First-principles data

1. the aqueous reaction H2O + Ti(OH)3(OSiF3) → SiF3(OH) + Ti(OH)4, undissociated molecules at 1 mol/L in pure water, no explicit solvent: ωB97M-V/C-PCM//B3LYP-D4 (remark: checked against only a few measurements) ΔrG(25 °C) 15.9 kJ mol⁻¹
2. the aqueous reaction SiF2(OH)(CH3) + S(O)2(OH)(OOH) → SiF2(OH)(OCH3) + H2SO4, undissociated molecules at 1 mol/L in pure water, no explicit solvent: DLPNO-CCSD(T)/CBS//B3LYP-D4 plus ωB97M-V/SMD solvation (remark: checked against only a few measurements) ΔrG(25 °C) -346.1 kJ mol⁻¹
3. reaction SiF3(SiH2F) + H2O → SiH3F + SiF3(OH) in aqueous solution, 1 molar in pure water, molecules treated as undissociated, explicit solvent omitted: r2SCAN-D4/SMD//B3LYP-D4 (remark: checked against only a few measurements) ΔrG(25 °C) -134.2 kJ mol⁻¹
4. the aqueous reaction H2O + Si(OH)3(CF3) → CHF3 + Si(OH)4, undissociated molecules at 1 mol/L in pure water, no explicit solvent: LC-ωPBE-D3(BJ)/SMD//B3LYP-D4 (remark: checked against only a few measurements) ΔrG(25 °C) -134.4 kJ mol⁻¹
5. reaction H2O2 + SiF2(OH)(NHSiH3) → SiH3(NH2) + SiF2(OH)(OOH) in aqueous solution, 1 molar in pure water, molecules treated as undissociated, explicit solvent omitted: DLPNO-CCSD(T)/CBS//B3LYP-D4 plus ωB97M-V/SMD solvation (remark: checked against only a few measurements) ΔrG(25 °C) 1.5 kJ mol⁻¹
6. the aqueous reaction H2O + [SiF3(SiH2BH3)]⁻ → SiF3(OH) + [SiH3(BH3)]⁻, undissociated molecules at 1 mol/L in pure water, no explicit solvent: ωB97M-V/C-PCM//B3LYP-D4 (remark: checked against only a few measurements) ΔrG(25 °C) -96.3 kJ mol⁻¹
7. reaction SiF(SiH3)3 + NH2OH → SiF(ONH2)(SiH3)2 + SiH4 in aqueous solution, 1 molar in pure water, molecules treated as undissociated, explicit solvent omitted: DLPNO-CCSD(T)/CBS//B3LYP-D4 plus ωB97M-V/SMD solvation (remark: checked against only a few measurements) ΔrG(25 °C) -87.9 kJ mol⁻¹
8. aqueous reaction H2O + H16Ge10O (SMILES [OH][Ge]12[GeH2][GeH]3[GeH2][GeH]([GeH2][GeH]([GeH2]3)[GeH2]1)[GeH2]2) → H18Ge10O2 (SMILES [OH][Ge]1([OH])[GeH2][GeH]2[GeH2][GeH]([GeH3])[GeH2][GeH]([GeH2]2)[GeH2]1), 1 molar in pure water, molecules treated as undissociated, explicit solvent omitted: PBE0-D3(BJ)/SMD//B3LYP-D4 (remark: checked against only a few measurements) ΔrG(25 °C) 36.4 kJ mol⁻¹
9. the aqueous reaction H3PO4 + In(OH)2(OInF2(H2O))(H2O) → P(O)(OH)2(OInF2(H2O)) + In(OH)3(H2O), undissociated molecules at 1 mol/L in pure water, no explicit solvent: ωB97M-V/C-PCM//B3LYP-D4 (remark: checked against only a few measurements) ΔrG(25 °C) 9.4 kJ mol⁻¹
10. the aqueous reaction S(O)2(OH)(OOH) + Ge(OH)2(GeH3)2 → H2SO4 + Ge(OH)2(GeH3)(OGeH3), undissociated molecules at 1 mol/L in pure water, no explicit solvent: ωB97M-V/SMD//B3LYP-D4 (remark: checked against only a few measurements) ΔrG(25 °C) -400.3 kJ mol⁻¹, electronic reaction energy ΔE -402.6 kJ mol⁻¹
11. reaction SiF(SiH3)3 + HOCl → HCl + SiF(SiH3)2(OSiH3) in aqueous solution, 1 molar in pure water, molecules treated as undissociated, explicit solvent omitted: r2SCAN-D4/SMD//B3LYP-D4 (remark: checked against only a few measurements) ΔrG(25 °C) -423.1 kJ mol⁻¹
12. the aqueous reaction HF + Sn(OH)3(OSnF3) → SnF4 + Sn(OH)4, undissociated molecules at 1 mol/L in pure water, no explicit solvent: PBE0-D3(BJ)/SMD//B3LYP-D4 (remark: checked against only a few measurements; the continuum hydrates HF too weakly) ΔrG(25 °C) -7.3 kJ mol⁻¹
13. the aqueous reaction H2O + Sn(OH)(OSnOH) → Sn(OH)2 + Sn(OH)2, undissociated molecules at 1 mol/L in pure water, no explicit solvent: ωB97M-V/SMD//B3LYP-D4 (remark: checked against only a few measurements) ΔrG(25 °C) -8.8 kJ mol⁻¹, electronic reaction energy ΔE 9.9 kJ mol⁻¹
14. reaction NH2OH + GeH2(SiH3)2 → GeH(ONH2)(SiH3)2 + H2 in aqueous solution, 1 molar in pure water, molecules treated as undissociated, explicit solvent omitted: LC-ωPBE-D3(BJ)/SMD//B3LYP-D4 (remark: checked against only a few measurements) ΔrG(25 °C) 21.0 kJ mol⁻¹
15. the aqueous reaction H2O + In(OH)2(OInCl2(H2O))(H2O) → InCl2(OH)(H2O) + In(OH)3(H2O), undissociated molecules at 1 mol/L in pure water, no explicit solvent: r2SCAN-D4/SMD//B3LYP-D4 (remark: checked against only a few measurements) ΔrG(25 °C) 44.8 kJ mol⁻¹
16. the aqueous reaction H2O2 + Si(OH)3(OAs(OH)2) → Si(OH)3(OOH) + As(OH)3, undissociated molecules at 1 mol/L in pure water, no explicit solvent: LC-ωPBE-D3(BJ)/SMD//B3LYP-D4 (remark: checked against only a few measurements) ΔrG(25 °C) 19.4 kJ mol⁻¹
17. the aqueous reaction SiHF2(SiH3) + HOCl → HCl + SiF2(OH)(SiH3), undissociated molecules at 1 mol/L in pure water, no explicit solvent: LC-ωPBE-D3(BJ)/SMD//B3LYP-D4 (remark: checked against only a few measurements) ΔrG(25 °C) -374.4 kJ mol⁻¹
18. Si(OH)3(OB(OH)2) + H2O2 → B(OH)3 + Si(OH)3(OOH) (in water), 1 molar in pure water, molecules treated as undissociated, explicit solvent omitted: PBE0-D3(BJ)/SMD//B3LYP-D4 (remark: checked against only a few measurements) ΔrG(25 °C) 13.6 kJ mol⁻¹
19. the aqueous reaction H3PO4 + Si(OH)2(CH2OH)(OSiH3) → Si(OH)2(CH2OH)(OP(O)(OH)2) + SiH3(OH), undissociated molecules at 1 mol/L in pure water, no explicit solvent: DLPNO-CCSD(T)/CBS//B3LYP-D4 plus ωB97M-V/SMD solvation (remark: checked against only a few measurements) ΔrG(25 °C) 0.5 kJ mol⁻¹
20. reaction HF + HfF3(NH2) → NH3 + HfF4 in aqueous solution, 1 molar in pure water, molecules treated as undissociated, explicit solvent omitted: DLPNO-CCSD(T)/CBS//B3LYP-D4 plus ωB97M-V/SMD solvation (remark: checked against only a few measurements; the continuum hydrates HF too weakly) ΔrG(25 °C) -114.9 kJ mol⁻¹
21. the aqueous reaction H2O + Si(OH)3(SiF3) → SiH(OH)3 + SiF3(OH), undissociated molecules at 1 mol/L in pure water, no explicit solvent: LC-ωPBE-D3(BJ)/SMD//B3LYP-D4 (remark: checked against only a few measurements) ΔrG(25 °C) -121.3 kJ mol⁻¹
22. the aqueous reaction H2O + Sn(OH)3(NHSnF3) → Sn(OH)3(NH2) + SnF3(OH), undissociated molecules at 1 mol/L in pure water, no explicit solvent: DLPNO-CCSD(T)/CBS//B3LYP-D4 plus ωB97M-V/SMD solvation (remark: checked against only a few measurements) ΔrG(25 °C) -4.6 kJ mol⁻¹
23. the aqueous reaction SiH2(NH2)(SiH3) + H2O2 → SiH2(NH2)(OSiH3) + H2O, undissociated molecules at 1 mol/L in pure water, no explicit solvent: ωB97M-V/SMD//B3LYP-D4 (remark: checked against only a few measurements) ΔrG(25 °C) -534.8 kJ mol⁻¹, electronic reaction energy ΔE -551.6 kJ mol⁻¹
24. aqueous-phase reaction between H2O2 and Ti(NH2)3(NHTi(NH2)3) producing Ti(NH2)4 and Ti(NH2)3(OOH), 1 molar in pure water, molecules treated as undissociated, explicit solvent omitted: LC-ωPBE-D3(BJ)/SMD//B3LYP-D4 (remark: checked against only a few measurements) ΔrG(25 °C) -48.7 kJ mol⁻¹
25. reaction SiF3(SiF3) + H2O → SiHF3 + SiF3(OH) in aqueous solution, 1 molar in pure water, molecules treated as undissociated, explicit solvent omitted: r2SCAN-D4/SMD//B3LYP-D4 (remark: checked against only a few measurements) ΔrG(25 °C) -151.1 kJ mol⁻¹
26. reaction HOCl + GeH(GeH3)3 → HCl + Ge(OH)(GeH3)3 in aqueous solution, 1 molar in pure water, molecules treated as undissociated, explicit solvent omitted: ωB97M-V/C-PCM//B3LYP-D4 (remark: checked against only a few measurements) ΔrG(25 °C) -257.8 kJ mol⁻¹
27. reaction HOCl + SiH(SiH3)(OSiH3)2 → HCl + Si(OH)(SiH3)(OSiH3)2 in aqueous solution, 1 molar in pure water, molecules treated as undissociated, explicit solvent omitted: ωB97M-V/SMD//B3LYP-D4 (remark: checked against only a few measurements) ΔrG(25 °C) -364.4 kJ mol⁻¹, electronic reaction energy ΔE -373.2 kJ mol⁻¹
28. reaction HBr + Al(OH)2(NH2)(H2O) → NH3 + AlBr(OH)2(H2O) in aqueous solution, 1 molar in pure water, molecules treated as undissociated, explicit solvent omitted: ωB97M-V/SMD//B3LYP-D4 (remark: checked against only a few measurements) ΔrG(25 °C) -11.6 kJ mol⁻¹, electronic reaction energy ΔE -14.5 kJ mol⁻¹
29. reaction SiH2F(SiH3) + H2O → SiHF(OH)(SiH3) + H2 in aqueous solution, 1 molar in pure water, molecules treated as undissociated, explicit solvent omitted: DLPNO-CCSD(T)/CBS//B3LYP-D4 plus ωB97M-V/SMD solvation (remark: checked against only a few measurements) ΔrG(25 °C) -79.5 kJ mol⁻¹
30. transformation of SiF3(OAl(OH)2(H2O)) into SiF3(OP(O)(OH)2) by aqueous H3PO4 with release of Al(OH)3(H2O), 1 molar in pure water, molecules treated as undissociated, explicit solvent omitted: ωB97M-V/SMD//B3LYP-D4 (remark: checked against only a few measurements) ΔrG(25 °C) 51.6 kJ mol⁻¹, electronic reaction energy ΔE 59.3 kJ mol⁻¹
31. the aqueous reaction H2O + TiF3(NH2) → NH3 + TiF3(OH), undissociated molecules at 1 mol/L in pure water, no explicit solvent: PBE0-D3(BJ)/SMD//B3LYP-D4 (remark: checked against only a few measurements) ΔrG(25 °C) -50.9 kJ mol⁻¹
32. aqueous-phase reaction between HF and SiF3(OAl(OH)2(H2O)) producing SiF4 and Al(OH)3(H2O), 1 molar in pure water, molecules treated as undissociated, explicit solvent omitted: ωB97M-V/C-PCM//B3LYP-D4 (remark: checked against only a few measurements) ΔrG(25 °C) 19.0 kJ mol⁻¹